phosphorus substituted for silicon at the (110) twin boundary in MnP-structured NiSi (2.94 solute atoms per nm²) was studied in r2SCAN + Landauer transport (remark: this method missed its lab check on pure metals' clean boundaries; may not be converged), where its additional specific resistance due to the solute equals 0.060 fΩ m², its specific resistance equals 1.23 fΩ m², its R̄ equals 42.7 % and its ballistic Landauer conductance per unit area equals 0.3465 ×10¹⁵ S/m². the ligand substitution reaction [Au(H$_{2}$O)$_{4}$]³⁺ + C$_{2}$H$_{7}$NO → [Au(C$_{2}$H$_{7}$NO)(H$_{2}$O)$_{3}$]³⁺ + H$_{2}$O in water (ligand, in any protonation state: ethanolamine) was studied in r2SCAN-D4/SMD//B3LYP-D4 with 12 explicit outer waters (remark: the same calculation in ωB97M-V/SMD missed its lab check; the method's mean absolute error on like measurements is 1.9 log units), where its log10 of the stability constant at 25 °C equals 12.9. Within ωB97M-V/SMD//B3LYP-D4 with 12 explicit outer waters, aqueous F⁻ association ([LaF(H$_{2}$O)$_{8}$]²⁺ + F⁻ = [LaF$_{2}$(H$_{2}$O)$_{6}$]⁺ + 2 H$_{2}$O) (remark: this method missed its lab check; the method's mean absolute error on like measurements is 1.8 log units) is found to have a log10 of the stability constant at 25 °C of 0.2 and a ΔG° of reaction at 25 °C of -1.1 kJ/mol. the reactant complex of the gas-phase protolysis Ru(EtCp)(dmpd) + HCl → Ru(dmpd)Cl + EtCpH (singlet; EtCpH: 1-ethylcyclopentadiene, dmpd: 2,4-dimethylpentadienyl) was studied in r2SCAN-D4//ωB97X-D3(BJ) (remark: not checked against measurements), where its H(298 K) − ΣH(free reactants, 298 K) equals -34.1 kJ/mol. Within PBE0-D3(BJ)//ωB97X-D3(BJ), the vapor-phase ligand metathesis of MoO$_{2}$F$_{2}$ with SiH$_{2}$Cl$_{2}$ giving MoH(O)$_{2}$F and SiHCl$_{2}$F (remark: not checked against measurements) is found to have a ΔH‡(298 K) relative to separated reactants on the singlet surface of 63.0 kJ/mol. Within HSE06 + transition-state theory with r2SCAN prefactors, an interstitial H2 molecule in amorphous Ga-Zn oxide (Ga:Zn = 1:5) (mean over sites beside voids) (remark: a learned potential made the glass; not checked against measurements) is found to have a log10 of the hop frequency (s⁻¹) of H$_{2}$ over its lowest migration barrier at 100 °C, q = 0 of 1.1, a log10 of the hop frequency (s⁻¹) of H$_{2}$ over its lowest migration barrier at 250 °C, q = 0 of 4.3 and a log10 of the hop frequency (s⁻¹) of H$_{2}$ over its lowest migration barrier at 400 °C, q = 0 of 6.1. 3-hexyne adsorbed on β-Si$_{3}$N$_{4}$(0001) with surface group densities of 6.0 nm⁻² (OH) and 6.0 nm⁻² (NH) (1.50 nm² cell) was studied in transition-state theory on optB88-vdW//r2SCAN+rVV10 (remark: not checked against measurements; the slab has a lower form), where its Arrhenius activation energy E$_{a}$,des for desorption of the intact molecule, T = 250 °C equals 0.64 eV, its lg(k$_{des}$/s⁻¹), molecular desorption, T = 150 °C equals 9.2, its lg(k$_{des}$/s⁻¹), molecular desorption, T = 250 °C equals 10.7, its lg(k$_{des}$/s⁻¹), molecular desorption, T = 350 °C equals 11.7 and its lg(k$_{des}$/s⁻¹), molecular desorption, T = 450 °C equals 12.4. splitting of chemisorbed CH$_{3}$CH$_{2}$CH$_{2}$CH into adsorbed CH$_{3}$CH$_{2}$CH$_{2}$C and a hydrogen adatom on Si-terminated NbSi$_{2}$(10-12) was studied in optB88-vdW//rev-vdW-DF2 (remark: not checked against measurements), where its reaction energy for separately adsorbed reactants and products equals -0.20 eV. Within rev-vdW-DF2, the loss of one O atom from adsorbed RuO$_{3}$ to the Ru(0001) surface, leaving RuO$_{2}$* and O*, at a CO precoverage of 7.9 per nm² (1.02 nm² cell) (remark: this method missed its lab check on clean surfaces' barriers; any barrier to entering the layer is left out) is found to have a transition-state energy relative to the gas-phase reactant of -3.96 eV. Li on Zn's site in ZnInGaO4 (R3m) (ordered model, charge -1, no free-carrier scattering, 1e20 defects/cm³, averaged over directions) was studied in PBEsol (partly with r2SCAN force constants) + T-matrix and Boltzmann transport (remark: the same calculation in r2SCAN missed its lab check on dopants that give free carriers; the defect's scattering is probably a little low; the real, disordered material conducts heat much less well), where its lattice thermal conductivity κ$_{L}$ at room temperature including only the force-constant perturbation of the defect equals 21.3 W m-1 K-1. The Ti$_{\mathrm{Zr}}$ defect in ferroelectric orthorhombic ZrO$_{2}$ was studied in r2SCAN with HSE06 band edges (remark: less sure for a partly filled d or f shell; the carriers may be the host's own; a charge may not be stable; the host's gap may be too narrow; this method missed its lab check), where its transition level ε(2+/0) measured from the VBM equals 0.88 eV and its transition level ε(2+/0) measured down from the CBM equals 4.62 eV. A Ga atom (bonded to 2 C, and to 2 Ru and Al of the surface) of intact adsorbed GaEt3 on pristine RuAl (110) facet (coverage 1.00 per nm²) was studied in r2SCAN ΔSCF on r2SCAN+rVV10 geometries (remark: not checked against measurements; partly dissociated, with a bond stretched by over 18%; at best metastable, as a reacted form is lower), where its core-level Ga 2p3/2 binding-energy shift (relative to Ga bonded to 3 C in gaseous GaEt3, after adding the adsorbate-free surface's work function) equals -1.87 eV, its initial-state part of the Ga 2p3/2 shift (relative to Ga bonded to 3 C in gaseous GaEt3, after adding the adsorbate-free surface's work function) equals 0.81 eV and its final-state (screening) part of the Ga 2p3/2 shift (relative to Ga bonded to 3 C in gaseous GaEt3, after adding the adsorbate-free surface's work function) equals -2.68 eV. Within a collision-limit estimate on CCSD(T)//PBE0-D3(BJ), the gas-phase reaction Mg(NH2)2 → Mg(NH2) + NH2 (remark: not checked against measurements) is found to have a log10 k$_{∞}$ (s⁻¹), upper bound, 200 °C of -21.1, a log10 k$_{∞}$ (s⁻¹), upper bound, 300 °C of -14.4 and a log10 k$_{∞}$ (s⁻¹), upper bound, 400 °C of -9.7. Within optB88-vdW//r2SCAN+rVV10, the reaction AlMe3 → AlMe2* + Me* (AlMe3 = trimethylaluminium) at a full inhibitor layer of bis(dimethylamino)dimethylsilane (bound by SiMe2(NMe2)2 → SiC4H12N* + C2H6N*; 1.3 per nm²), less one molecule per cell, on clean W(110) (1.48 nm² cell) (remark: not checked against measurements) is found to have a reaction energy from the separated reactants to the adsorbed products of -1.94 eV. single Sn atom on freestanding 1H-WSe$_{2}$ monolayer with one Se vacancy in the top Se layer was studied in rev-vdW-DF2 on r2SCAN+rVV10 geometries (remark: not checked against measurements; assumes that the spin changes freely), where its permeation barrier through the sheet from the upper side, relative to the adsorption site where the atom lands equals 6.24 eV and its through-layer migration barrier for an atom landing on the lower face, relative to its landing site equals 4.14 eV. the gas-phase dissociative ionization e⁻ + GeMe(OH)3 → GeMe(OH)2⁺ + OH + 2 e⁻ was studied in r2SCAN-D4//ωB97X-D3(BJ) (remark: not checked against measurements), where its E$_{th}$ (thermochemical, 0 K) equals 11.38 eV. gaseous OsO (name: osmium monoxide) was studied in r2SCAN-D4//ωB97X-D3(BJ) (remark: a ground state's spin is unsure; lacks the spin-orbit correction), where its vertical IE equals 9.16 eV. the gas-phase dissociative electron attachment e⁻ + Ir(allyl)(CO)3 → Ir(allyl)(CO)2⁻ + CO was studied in PBE0-D3(BJ)//ωB97X-D3(BJ) (remark: not checked against measurements), where its E$_{th}$ (thermochemical, 0 K) equals 0.26 eV. the gas-phase reaction SiBr3CH3 → SiBr2CH2 + HBr was studied in transition-state theory on r2SCAN-D4//PBE0-D3(BJ) with Lindemann falloff (remark: the same calculation in ωB97M-V missed its lab check on main-group rates; the saddle lies below the separated products), where its log10(k/s⁻¹) at 300 °C and 100 Pa N$_{2}$ equals -13.4. N on O's site in beta-Ga2O3 (C2/m) (on the O site with 3 Ga neighbours at a mean 1.87 Å, net spin 0 μB at charge +1 and 1 μB at charge 0) was studied in HSE06 hybrid DFT (remark: a lower electronic state was found; from an extrapolated curve; such barriers missed their lab check, and real ones can be far lower), where its E$_{b}$ (Marcus), electron capture, q = +1 equals 0.03 eV. gaseous Hdmpd (Hdmpd: 2,4-dimethyl-1,3-pentadiene, dmpd: 2,4-dimethylpentadienyl) was studied in PBE0-D3(BJ), where its shortest C-H distance equals 1.080 Å, its upper end of the C-H bond length range equals 1.09 Å, its r$_{min}$(C–C) equals 1.330 Å and its max. C-C bond length equals 1.50 Å. gaseous SbH2Et⁺ (doublet, cation of: ethyldihydridoantimony) was studied in ωB97X-D3(BJ), where its Sb–H distance (center to ligand) equals 1.677 Å, its Sb–C distance (center to ligand) equals 2.133 Å, its bond angle ∠(C–Sb–H) equals 109 ° and its hydrogen–antimony–hydrogen angle equals 104 °. Within RPBE//rev-vdW-DF2, the Mo(CH$_{2}$CHCH$_{2}$) adsorbate on Mo(111) (remark: the same calculation in rev-vdW-DF2 missed its lab check) is found to have a formation energy referenced to solid Mo and gas-phase CH$_{4}$ and H$_{2}$ of 2.46 eV. Within transition-state theory on optB88-vdW//r2SCAN+rVV10, the reaction CH3O3S* + H2 → MeSO3H + H* at a full inhibitor layer of methanesulfonic acid (bound by MeSO3H + OH* → CH3SO3* + H2O; 3.4 per nm²) on amorphous SiO2 with 4.1 OH per nm² (1.45 nm² cell, gas at 10 Pa) (remark: r2SCAN+rVV10 missed its lab check on layers' densities and losses; one patch of a glass that a learned potential made; the loss may only thin the layer; the slab has a lower form) is found to have a lg(r$_{net}$ / s⁻¹) per site, competing pathways excluded, T = 150 °C of -18.8, a lg(r$_{net}$ / s⁻¹) per site, competing pathways excluded, T = 250 °C of -14.8, a lg(r$_{net}$ / s⁻¹) per site, competing pathways excluded, T = 350 °C of -12.1 and a lg(r$_{net}$ / s⁻¹) per site, competing pathways excluded, T = 450 °C of -10.1. Mode I cleavage on (101) in Pt$_{2}$Si (I4/mmm) (cut between atomic planes 1.64 Å apart, with Pt outermost on both sides) was studied in r2SCAN meta-GGA, where its energy per unit area to pull the two half-crystals rigidly apart by 1.4 Å equals 2.521 J/m², its energy per unit area to pull the two half-crystals rigidly apart by 1.9 Å equals 2.906 J/m², its energy per unit area to pull the two half-crystals rigidly apart by 2.6 Å equals 3.146 J/m², its energy per unit area to pull the two half-crystals rigidly apart by 3.6 Å equals 3.253 J/m² and its decohesion energy for complete rigid separation equals 3.286 J/m². Within HSE06+rVV10 on r2SCAN+rVV10 geometries, single Ca atom on freestanding pristine monolayer 1T-PtSe$_{2}$ (where it lands, in a periodic sheet of 48 atoms) is found to have an E$_{HOMO}$ vs. vacuum level on the side with the atom of -4.48 eV and a LUMO energy relative to the vacuum level on the atom's side of -3.51 eV. An ordered monolayer of the carboxylic acid C7H6O2 (R-COOH → RCOO* + ½ H2, R = phenyl) on bare Cu(111) (5.21 molecules per nm², 2 per cell) was studied in rev-vdW-DF2, where its mean number of adsorbate–substrate bonds equals 2.5 per molecule and its avg. bond length, adsorbate O to substrate Cu equals 2.07 Å. Within r2SCAN meta-GGA, t-ZrO$_{2}$:Sr (P42/nmc) with 3.12% Sr on the cation sublattice and 1.56% charge-compensating V_O on the O sublattice (clamped to the polar phase's (111) plane at -3% biaxial strain, in its own lowest orientation, one quasi-random Zr31SrO63 cell) (remark: the same calculation in r2SCAN+rVV10 missed its lab check; the tetragonal cell is distorted, and is tetragonal only on average) is found to have an energy relative to the polar orthorhombic Pca2_1 film of -46.2 meV per formula unit. an isolated Sb⁰–Os⁰ atom pair (lowest electronic state found, relative to the separate atoms) was studied in scalar-relativistic Hartree-Fock (remark: not checked against measurements), where its interaction energy at a separation of 0.9 Å equals 486.9 eV and its interaction energy at a separation of 1 Å equals 310.8 eV. One Kr atom in amorphous hydrogenated silicon carbonitride (a-SiCN:H) containing 39 at.% hydrogen (Si$_{36}$N$_{22}$C$_{28}$H$_{54}$ model) (at one cell's lowest site, centred 2.97 Å from the nearest atom of the undisturbed glass, closest contact Kr to H 2.97 Å) was studied in r2SCAN+rVV10 (remark: not checked against measurements; the glass is a bond-switching model), where its solution energy E$_{sol}$ (gas-phase reference, negative = bound) equals -0.33 eV and its change in zero-point energy on dissolution equals 0.01 eV. a (111) superlattice of perovskite SrTiO3 and CaHfO3 (2 and 2 cation planes in turn, stress-free, space group R3, pseudocubic axes a ≤ b ≤ c) was studied in r2SCAN+rVV10 (remark: this method missed its lab check; the cell is polar, so this may be a frozen ferroelectric's response; omits the quantum motion that keeps real SrTiO3 non-polar), where its soft-mode wavenumber along a equals 201 cm^-1, its soft-mode frequency along the b axis equals 187 cm^-1, its soft-mode frequency (E ∥ c) equals 201 cm^-1, its ratio of the soft-mode dielectric strength to the ionic permittivity along a equals 0.15, its b-axis soft-mode contribution normalized to the b-axis ionic dielectric constant equals 0.14 and its Δε$_{soft}$/ε$_{ion}$ along c equals 0.10. Within PBE0-D3(BJ)/SMD//B3LYP-D4, the oxidation of the silicon model compound SiH(SiH$_{3}$)$_{2}$–H at the Si–H bond with ClO⁻ in water (3 further explicit waters, etchant at 1 mol/L, multistep oxidation) (remark: this method missed its lab check) is found to have a Gibbs free energy of the reactant complex relative to the separated reactants at 25 °C of 42.8 kJ/mol, an activation free energy from the separated reactants to the first transition state (Si–O bond formation) at 25 °C of 53.8 kJ/mol, a ΔG of the adduct intermediate with respect to the separate reactants at 25 °C of 50.8 kJ/mol, a Gibbs energy of the second transition state relative to the separated reactants (H-O forms, Si-H breaks and O-Cl breaks, 25 °C) of 79.1 kJ/mol and a relative free energy of the product complex (PC) at 25 °C, with the sum of the isolated reactants set to zero of -355.6 kJ/mol.